First-principles data

crystal; space group; functional; theoretical smallest direct gap [eV]
NaLiTe; P42/mmc; SCAN+rVV10; 3.051